DFT results

Task: estimate the HSE06 result for Hf2N2S (P-3m1).
Answer: calculated band gap 1.76 eV

Task: estimate the G0W0 from HSE06 result for Mg3FeO4 (C2/m) (start: HSE06).
Answer: band gap by G0W0 from HSE06 3.81 eV, least direct gap within one spin by G0W0 from HSE06 4.01 eV, splitting of the conduction edge between the spins by G0W0 from HSE06 0.00 eV and splitting of the valence edge between the spins by G0W0 from HSE06 0.00 eV